Computed values

[r²SCAN] Al₂Cl₃F₃ [No. 69] (remark: doubtful: the cell and its end members may not have kept one structure): mixing energy relative to AlF₃ and AlCl₃ in the Pm3̄m structure = 76.10 meV per atom
[GGA-PBE] NbSb₃O₁₀ [No. 8] (remark: doubtful): m_h* (harmonic average over directions) = 2.249 m₀
[MACE-MPA-0+D3(BJ) (machine-learned potential)] BiSb₃Te₆ [No. 8]: formation energy per atom = -0.2 eV atom⁻¹
[HSE06@PBE] ordered Sn₀.₅Si₀.₅O₂ [No. 7], (010) surface plane, 16.0 Å slab: ionization potential = 9.7 eV
[r²SCAN+rVV10] Sc2O3 [R-3c], neutral O interstitial, 40-atom cell, O-rich (remark: doubtful: it includes the strain energy of another functional's geometry): formation energy = 1.3 eV
[GGA-PBEsol] ε-Ti2N [P42/mnm], (100) surface, 7.4 Å film: surface energy = 3.0 J/m2
[GGA-PBE] Li₄MgHg₂Ge [No. 160], neutral Li on the Hg site (14-fold site), vs. pure elements, 32 atoms/cell (remark: doubtful: it includes the strain energy of another functional's geometry): formation energy = 0.2 eV
[GGA-PBE] WRuIr₂O₈ [No. 47], neutral O monovacancy (next to 2 Ir and 1 Ru), vs. pure elements, 24 atoms/cell: formation energy = 3.4 eV